Simulation summary

Q: What does GGA-PBEsol give for Sr3MnFeO7 in I4mm?
A: The DOS within ~0.4 eV of E_F is 0.237 states/eV per atom, the spin polarization near E_F is -29.06 % and the highest spin moment of any atom is 2.638 μ_B.

Task: estimate the HSE06 result for ordered La3In0.75Al0.25 in P4/mmm.
Answer: DOS within ~0.4 eV of E_F 1.008 states/eV per atom

Task: estimate the rev-vdW-DF2 result for SnSTe in Pm (Pm order with 63% unlike pairs) (remark: doubtful: a label or description may not fit the structure that was computed).
Answer: DOS within ~0.4 eV of E_F 0.319 states/eV per atom and E − E(Aem2 ordering) -48.70 meV/atom

Q: What does GGA-PBEsol give for Fe3RuNi8 in C2/m?
A: The DOS within ~0.4 eV of E_F is 1.056 states/eV per atom, the spin polarization near E_F is -28.58 % and the highest spin moment of any atom is 2.771 μ_B.

Q: What does OFR2 give for Mo3MnSe8 in R-3m (on the lattice of Cr3MnSe8)?
A: The DOS within ~0.4 eV of E_F is 0.641 states/eV per atom, the spin polarization near E_F is 5.21 % and the highest spin moment of any atom is 3.196 μ_B.

Q: What does TASK give for Hf3NbO8 in Cmmm?
A: The DOS within ~0.4 eV of E_F is 0.407 states/eV per atom.

Q: What does GGA-PBEsol give for In3Al2GaN5As in Cm (uniaxial strain ∥ [010]: -1%)?
A: The DOS within ~0.4 eV of E_F is 0.096 states/eV per atom, the strain energy E_s is 0.789 meV/atom and the stress along the uniaxial loading direction (positive for tension) is -1.576 GPa.

Q: What does r²SCAN give for Ca2Ag7AuP4 in Pm (biaxial ε_∥ = +1.2%, (001) plane)?
A: The DOS within ~0.4 eV of E_F is 0.145 states/eV per atom, the strain energy E_s is 2.072 meV/atom and the mean in-plane stress σ_∥ (positive = tensile) is 1.551 GPa.

Task: estimate the HISS result for ordered Zr0.5Ti1.5B in P1 (P1-ordered, unlike-pair fraction 46%).
Answer: DOS within ~0.4 eV of E_F 0.431 states/eV per atom

Q: What does rev-vdW-DF2 give for AlGa5N5As in P-6m2?
A: The DOS within ~0.4 eV of E_F is 0.141 states/eV per atom.

Task: estimate the LDA result for BaCrF6 in Fm-3m (120° spiral magnetic order).
Answer: DOS within ~0.4 eV of E_F 0.523 states/eV per atom and highest spin moment of any atom 1.567 μ_B

Task: estimate the SOGGA11 result for MnNi2Zn in R-3m (keeping the MnIr2Zn lattice).
Answer: DOS within ~0.4 eV of E_F 0.761 states/eV per atom and highest spin moment of any atom 3.558 μ_B

Task: estimate the r²SCAN result for Ba3Mn2O3S4 in P63 (keeping the Ba3V2O3S4 lattice).
Answer: DOS within ~0.4 eV of E_F 0.185 states/eV per atom, spin polarization near E_F 99.45 % and highest spin moment of any atom 3.840 μ_B

Task: estimate the r²SCAN result for Y4Au4SiGe3 in Cm (+2.4% biaxial strain in the (010) plane).
Answer: DOS within ~0.4 eV of E_F 0.364 states/eV per atom, strain energy E_s 10.57 meV/atom and mean in-plane stress σ_∥ (positive = tensile) 3.265 GPa

Q: What does GGA-PBEsol give for IrAuCd2In2 in P4/mmm?
A: The DOS within ~0.4 eV of E_F is 0.457 states/eV per atom.

Q: What does GGA-PBEsol give for NiPb4 in P3121?
A: The DOS within ~0.4 eV of E_F is 0.513 states/eV per atom.